Task: estimate the r2SCAN result for Sr₄Sb₆O₁₉ (I23).
Answer: shear modulus μ 50 GPa and modulus of elasticity in tension 127 GPa

Q: What does r2SCAN give for Sc₅Ta₂C₆Br (R3̄m)?
A: The shear modulus μ is 116 GPa and the modulus of elasticity in tension is 282 GPa.

Task: estimate the r2SCAN result for KAlW2O8 (P-3m1).
Answer: shear modulus μ 32 GPa and modulus of elasticity in tension 78 GPa

Q: What does r2SCAN give for SmOs₂Si₂ (I4/mmm)?
A: The shear modulus μ is 94 GPa and the modulus of elasticity in tension is 238 GPa.